Compound & Space group & System & Method & Remark & Result & experimental value \\
\hline
Ca2Ga2O5 & Fmmm & - & DFT (PBEsol) & - & Voigt–Reuss–Hill shear modulus 57.90 GPa; VRH Young's modulus 151.3 GPa; maximum zone-centre phonon frequency ω$_{max}$ of the modelled cell 717.5 cm^-1; ν (Hill average) 0.307; v$_L$ (polycrystal) 6.754 km/s; transverse elastic wave velocity in the polycrystal 3.566 km/s & - \\
BeZnCd$_4$Te$_6$ & No. 8 & - & HSE06 hybrid DFT & - & bulk modulus K 44 GPa & - \\
RbKNaSb & No. 216 & - & SCAN+rVV10 & - & calculated E$_g$^dir 1.339 eV & - \\
Ru2Al3 & I4/mmm & -2% uniaxial strain along [100] & r2SCAN-L & - & volume 13.5 A^3/atom & - \\
TiIrGe & No. 187 & +0.75% uniaxial strain along [0001] & r2SCAN meta-GGA & - & lattice parameter a 4.250 Å; c lattice constant 2.887 Å; volumetric mass density 11.50 g cm⁻³; avg. NN distance r$_{NN}$ 2.584 Å; shortest Ti–X distance (X in the first shell) 2.847 Å; longest Ti bond length in the first coordination shell 2.887 Å & - \\
AgAl$_7$ & No. 225 & - & r2SCAN meta-GGA & - & mean density of states in a window of roughly ±0.2 eV centred on E$_F$ 0.276 states/eV per atom & - \\
Mg$_3$CdO$_4$ & No. 25 & - & PET-OMat-S (machine-learned potential) & - & volume 12.7 A^3/atom & - \\
BaSr$_2$Mg & No. 123 & on the lattice of BaSr2Zn & DFT (PBEsol) & - & avg. NN distance r$_{NN}$ 3.601 Å; average Mg-site bond length (8 nearest neighbors) 3.483 Å & - \\
CuPtSb & F-43m & - & HSE06 hybrid DFT & - & mean density of states in a window of roughly ±0.2 eV centred on E$_F$ 0.367 states/eV per atom; average v$_F$ 11.16 10⁵ m/s & - \\
Mg$_2$CdZnSe$_4$ & No. 38 & - & r2SCAN+rVV10 & - & volume 25.7 A^3/atom & - \\
SrGe$_3$Si & No. 107 & - & HISS & - & mean density of states in a window of roughly ±0.2 eV centred on E$_F$ 0.279 states/eV per atom & - \\
PdAuNiSn$_2$ & No. 156 & +1% biaxial strain in the (10-10) plane & HSE06 hybrid DFT & - & softest optical mode frequency at q = 0 (negative if unstable) 57.67 cm^-1 & - \\
BaSnZnSb$_2$ & No. 36 & - & HSE03 & - & calculated energy band gap 0.00 eV & - \\
CaPt$_3$P & No. 107 & - & MACE-MPA-0 (machine-learned potential) & - & Voigt–Reuss–Hill shear modulus 37.90 GPa; VRH Young's modulus 103.8 GPa; C11 173.3 GPa; C12 93.59 GPa; C13 117.2 GPa; C33 211.4 GPa & - \\
Hf3VC2N2 & P4mm & - & MACE-MPA-0 (machine-learned potential) & - & bulk modulus K 257 GPa & - \\
V6SnGe & Pm-3 & - & DFT (PBEsol) & - & E$_{form}$ -0.24 eV/atom & - \\
Cd$_3$Ga$_3$Te$_2$SeI$_3$ & No. 157 & - & MS-PBEl & doubtful: it includes the strain energy of another functional's geometry & E$_{form}$ -0.38 eV/atom & - \\
Ni$_3$In$_2$Au & No. 191 & - & r2SCAN meta-GGA & - & ρλ product along [001] 7.357 10⁻¹⁶ Ω m² & - \\
BaAg$_2$SnS$_2$Se$_2$ & No. 5 & -2% biaxial strain in the (001) plane & DD-PBE0 & - & calculated energy band gap 1.11 eV & - \\
TlCuS & No. 129 & - & r2SCAN+rVV10 & without LO-TO splitting & highest optical phonon frequency at Γ 274 cm^-1 & - \\
MgPbSe2 & Pmn21 & - & DFT (PBEsol) & without LO-TO splitting & highest optical phonon frequency at Γ 278 cm^-1 & - \\
Sc$_4$BiSb$_3$Te$_4$ & No. 107 & on the lattice of Sc4BiSb3Se4 & r2SCAN meta-GGA & - & mean density of states in a window of roughly ±0.4 eV centred on E$_F$ 0.392 states/eV per atom & - \\
HgZnPb$_2$As$_4$ & No. 82 & - & PET-OMat-S (machine-learned potential) & - & bulk modulus K 45 GPa & - \\
Ni$_2$RhAl & No. 123 & on the lattice of Pt2RhAl & r2SCAN+SOC & - & total magnetic moment per atom 0.38 μB per atom & - \\
ZrTaMo$_2$ & No. 225 & - & r2SCAN meta-GGA & - & volume 17.5 A^3/atom & - \\
Sr$_2$AlVO$_6$ & No. 225 & - & DFT (PBEsol) & - & E$_{form}$ -2.94 eV/atom & - \\
Mg$_2$Cd$_2$SSe$_3$ & No. 156 & - & DFT-LDA & - & directionally averaged hole effective mass (harmonic mean) 0.342 m_0 & - \\
MgSn2 & P-62m & - & DFT-LDA & doubtful & mean density of states in a window of roughly ±0.2 eV centred on E$_F$ 0.456 states/eV per atom & - \\
kesterite Cu$_2$ZnGeTe$_4$ & - & - & r2SCAN meta-GGA & - & lattice parameter a 6.023 Å; c lattice constant 11.99 Å; volumetric mass density 5.921 g cm⁻³; avg. NN distance r$_{NN}$ 2.580 Å; average distance d$_{avg}$ from Te to the 4 nearest atoms 2.605 Å & Cu2ZnGeTe4 (stannite, I-42m): density = 6.067 g/cm³ (300 K, X-ray) \\
Cu3Te2 & P-3m1 & - & DFT (PBEsol) & - & calculated energy band gap 0.00 eV & - \\
Ti$_5$MoCo$_4$ & No. 123 & -0.75% biaxial strain in the (110) plane & r2SCAN meta-GGA & - & mean density of states in a window of roughly ±0.2 eV centred on E$_F$ 0.959 states/eV per atom; E$_{strained}$ − E$_{unstrained}$ 1.198 meV/atom; mean in-plane stress (negative in compression) -2.095 GPa & - \\
In$_3$Al$_2$As$_4$Sb & No. 160 & - & r2SCAN meta-GGA & - & lattice parameter a 4.254 Å; c lattice constant 52.46 Å; volumetric mass density 4.968 g cm⁻³; avg. NN distance r$_{NN}$ 2.573 Å & - \\